Computed values

[rev-vdW-DF2] the reaction Hf(N(CH3)2)3N* + H* → Hf(N(CH3)2)2N* + HN(CH3)2* on Hf/N-terminated HfN(100) (remark: this method missed its lab check; a much lower path may exist): activation barrier from the separately adsorbed reactants = 2.12 eV
[r²SCAN+rVV10//rev-vdW-DF2] reaction Rh(CH2CHCHCH2)(Cp)* + H* → Rh(CH2CHCHCH2)* + CpH* on Rh(111) precovered with 12.7 H per nm², A = 1.57 nm² (remark: the same calculation in rev-vdW-DF2 missed its lab check on clean surfaces' barriers; an adsorbate's ring lies on the surface, and has nearly left its metal; an adsorbed state may be short-lived; the barrier may be too low, as DFT didn't follow the whole path; the slab's lower magnetic state isn't used): activation barrier from the separately adsorbed reactants = 0.80 eV
[rev-vdW-DF2] reaction of adsorbed TiBr₄ with adsorbed SiCl₃ to adsorbed TiBr₃ and adsorbed SiBrCl₃ on Si/Ti-terminated C54-TiSi₂(131) (axes a < b < c) (remark: this method missed its lab check; further bonds break past the saddle; the top lies below the separated reactants or products): activation barrier from the separately adsorbed reactants = 0.42 eV
[rev-vdW-DF2] reaction W(C6H6)2* + O* → W(C6H6)* + cyclo[CH(O)CHCHCHCHCH]* on W(110) (remark: this method missed its lab check; only an estimate, as no saddle converged): activation barrier from the separately adsorbed reactants = 1.47 eV
[r²SCAN+rVV10//rev-vdW-DF2] reaction MoH2Cp2* + O* → MoH2(cyclo[CCHCHCHCH])(Cp)* + OH* on Mo(110) (remark: the same calculation in rev-vdW-DF2 missed its lab check; an adsorbate's ring lies on the surface, and has nearly left its metal): activation barrier from the separately adsorbed reactants = 1.65 eV
[optB88-vdW//rev-vdW-DF2] the reaction CH2CH* + O* → CH2C* + OH* on Ir(100) (remark: the same calculation in rev-vdW-DF2 missed its lab check): activation barrier from the separately adsorbed reactants = 0.74 eV
[r²SCAN+rVV10//rev-vdW-DF2] AlH₃Cl* + ZrCl₃* → ZrHCl₃* + AlH₂Cl* on the Al-terminated D023 ZrAl₃(110) surface (remark: the same calculation in rev-vdW-DF2 missed its lab check): activation barrier from the separately adsorbed reactants = 0.06 eV
[rev-vdW-DF2] surface step Si₂H₆* + I* → SiH₃SiH₂* + HI* on the Si-terminated NbSi₂(101̄2) surface carrying 5.2 preadsorbed I per nm², A = 1.53 nm² (remark: this method missed its lab check on clean surfaces' barriers; the surface itself rearranges; an adsorbed state may be short-lived; the barrier may be too high, as the path starts above the reactants' lowest state; the layer rearranges into a higher form than its reference, and a lower one may exist): activation barrier from the separately adsorbed reactants = 3.21 eV
[r²SCAN+rVV10//rev-vdW-DF2] the reaction NH3* + O* → NH2* + OH* on Al-terminated NiAl(100) (remark: the same calculation in rev-vdW-DF2 missed its lab check; a lower minimum lies just before the saddle; the top lies below the separated reactants or products): activation barrier from the separately adsorbed reactants = -0.05 eV
[r²SCAN+rVV10//rev-vdW-DF2] reaction H2* + Cl* → HCl* + H* on Si-terminated tetragonal WSi2(112) precovered with 8.0 Cl per nm², A = 1.24 nm² (remark: the same calculation in rev-vdW-DF2 missed its lab check on clean surfaces' barriers; the surface itself rearranges; the layer rearranges into a lower form than its reference; the layer has a lower arrangement that the search missed; the barrier may be too high, as the path starts above the reactants' lowest state; may include a further rebuilding of the surface; DFT didn't follow the whole path): activation barrier from the separately adsorbed reactants = 1.34 eV
[optB88-vdW//rev-vdW-DF2] reaction MoCl₄* + H* → MoCl₃* + HCl* on Mo/Si-terminated tetragonal MoSi₂(110) (remark: the same calculation in rev-vdW-DF2 missed its lab check; the path's real top is probably higher; only an estimate, as no saddle converged): activation barrier from the separately adsorbed reactants = 1.82 eV
[optB88-vdW//rev-vdW-DF2] the reaction TiBr4* + Al* → TiBr3* + AlBr* on Al-terminated Al3Ti(110) precovered with 17.1 Al per nm², 1.4 nm² cell (remark: the same calculation in rev-vdW-DF2 missed its lab check on clean surfaces' barriers; the surface itself rearranges; the layer rearranges into a higher form than its reference, and a lower one may exist; the path may rise further; only an estimate, as no saddle converged): activation barrier from the separately adsorbed reactants = 0.34 eV